DFT results

HfO2(001) [Pbca], thickness t = 15.1 Å by vdW-DF-cx (remark: doubtful: it includes the strain energy of another functional's geometry) => surface energy per unit area 2.02 J/m²